Simulation summary

As2Te3, Cl replacing Te (Cl_Te) (3-fold site) in a sheet, 16.7% Cl doping by HSE06 (remark: doubtful) => E_vac − E_F 5.13 eV
TaNbGe4 (space group C2/m, monoclinic), (110) slab, film thickness 9.4 Å by r²SCAN => E_vac − E_F 4.80 eV
Mg2ScZn (space group P4mm), (110) surface, 17.8 Å film by GGA-PBEsol => E_vac − E_F 3.60 eV
Ti3Ag (space group P4/nmm), (100) surface, 8.6 Å film by HSE06 => E_vac − E_F 3.41 eV
Ti3TaGa2C2 (space group P3m1, trigonal), (11-20) slab, film thickness 6.1 Å by HSE06 => E_vac − E_F 3.23 eV
NiAu5, (100)-cut slab, ~13 Å thick ({100} of the parent tetragonal lattice), outermost Au replaced by Ag by r²SCAN => E_vac − E_F 4.31 eV
YNi4Sn6 (space group I-42m), (001) surface, 9.3 Å film by HSE12s => E_vac − E_F 4.68 eV
Hf3PtCu2Zn3 (space group P-62m, hexagonal), (10-10) slab, film thickness 5.9 Å by HSE06 => E_vac − E_F 3.63 eV
KCrS2 (space group P-3m1, trigonal), (10-10) slab, film thickness 6.2 Å by GGA-PBEsol => E_vac − E_F 3.92 eV
Mo4BSi (space group P4/mcc, tetragonal), (110) slab, film thickness 8.1 Å by HSE12s => E_vac − E_F 4.17 eV
ZrAuGa (space group P6_3mc, hexagonal), (11-20) slab, film thickness 4.4 Å by r²SCAN => E_vac − E_F 4.50 eV
PtAg2, (10-11)-cut slab, t_film ≈ 11 Å, surface ∥ parent {511}_cubic, outermost Ag → Au by GGA-PBEsol => E_vac − E_F 5.25 eV
V2Al3 (space group P4_132, cubic), (110) slab, film thickness 9.4 Å by GGA-PBEsol => E_vac − E_F 4.29 eV
Zr4RhGa (space group I422, tetragonal), (100) slab, film thickness 13.3 Å by HSE12 => E_vac − E_F 3.34 eV
MgTi2Ir2, (101)-cut slab, around 11 Å in thickness, indices relative to the ordered structure's axes, outermost Ir exchanged for Ru by GGA-PBEsol => E_vac − E_F 3.77 eV
LuNiAl2 (space group Cmcm), (001) surface, 13.5 Å film by r2SCAN-L => E_vac − E_F 4.06 eV